First-principles data

compound, symmetry, case, functional, remark, result
cesium bismuth fluoride (CsBiF₄), R3̄m, -, r2SCAN, doubtful, CBM effective mass 1.26 m0
strontium zirconium tin oxide (Sr₂ZrSnO₆), Amm2, at 2 GPa, PBEsol, -, "unit cell dimension a 8.122 angstrom; lattice constant b 5.790 angstrom; c-axis length 5.791 angstrom; calculated density 5.868 g/cm^3; average nearest-neighbor distance 2.191 angstrom; ⟨dNN⟩ (Sn site, 4-fold coordination) 2.027 angstrom"